Computed values

We ran DFT (r2SCAN) on PuRhIrGe2 [I-4m2] and found that its zz component of the Rh electric-field-gradient tensor in its principal axis system is -1.99 ×10²¹ V/m², its ηQ(Rh) is 0.17, its zz component of the Ir electric-field-gradient tensor in its principal axis system is -3.45 ×10²¹ V/m², its ηQ(Ir) is 0.06, its abs(CQ) for Ir is 68.1 MHz and its position of the highest-frequency peak in the iridium NQR spectrum is 34.1 MHz.
When AuRuF6 [C2/m] is calculated with r2SCAN+rVV10, the zz component of the Au electric-field-gradient tensor in its principal axis system is -6.64 ×10²¹ V/m², the ηQ(Au) is 0.41, the abs(CQ) for Au is 87.8 MHz and the position of the highest-frequency peak in the gold NQR spectrum is 45.1 MHz.
We ran DFT (r2SCAN) on CsHgPO4 [Pnma] and found that its zz component of the Hg electric-field-gradient tensor in its principal axis system is -43.3 ×10²¹ V/m² and its ηQ(Hg) is 0.08.
When AgCuZnF6 [P-31c] (at 300 K) is calculated with DFT (r2SCAN), the a-axis lattice thermal conductivity of a single 100 nm grain is 2.1 W/m-K, the grain-interior phonon thermal conductivity parallel to b at 100 nm grain size is 2.1 W/m-K and the κL ∥ c (within one 100 nm grain) is 1.2 W/m-K.
We ran r2SCAN+rVV10 with HSE06 band edges on Cu on Y's site in YCuTe2 [P3m1] (in the growth that favours it most) (remark: further charges may be stable) and found that its formation energy (EF = Eg/2) is 0.23 eV.
We ran r2SCAN with spin–orbit coupling on Fe3Pt5 [Cmmm] and found that its magnetocrystalline anisotropy K is 1.06 MJ/m³ and its magnetic anisotropy energy (MAE) is 0.25 meV per magnetic atom.
We ran r2SCAN+rVV10 and r2SCAN on Ba2BiAlS5 [Cmc2_1] and found that its e⁻ polaron eff. mass is 1.4 m_e.
We ran GW (G0W0 from r2SCAN) on Ag2ZnIn2S5 [Cm] and found that its calculated minimum direct band gap is 1.51 eV, its calculated band gap in the presence of spin-orbit coupling is 1.50 eV and its calculated minimum direct band gap with spin-orbit coupling is 1.50 eV.
We ran hybrid DFT (HSE06) on Cl_O–La_Al in sapphire (Al2O3) and found that its Eb (p-type limit, EF = Ev, isolated defects minus complex) is 0.11 eV, its Eb (EF = Ev + Eg/2, isolated defects minus complex) is 0.68 eV and its Eb (neutral pair from neutral constituents, isolated defects minus complex) is 0.68 eV.
When electrons in MgS [P63mc] is calculated with HSE06 with spin–orbit coupling, the peak τ-scaled power factor σS²/τ at room temperature is 2.1 ×10¹⁰ W/(m K² s), the peak τ-scaled power factor σS²/τ at 600 K is 6.1 ×10¹⁰ W/(m K² s) and the peak τ-scaled power factor σS²/τ at 900 K is 19 ×10¹⁰ W/(m K² s).
When a-Ge–Te–Se (5 at.% Ge, 37 at.% Te and 58 at.% Se) is calculated with DFT (r2SCAN), the low-frequency dielectric constant is 15.961.
We ran DFT (r2SCAN) on Cr2Rh6Pd [C2/m] and found that its mean spins by Hirshfeld partitioning (Cr) is 2.89 μB.